Co2TaNb5S12 [P321] by RPBE (remark: doubtful: it includes the strain energy of another functional's geometry) -> mixing energy relative to CoTa3S6 and CoNb3S6 in the P6322 structure 0.989 meV atom⁻¹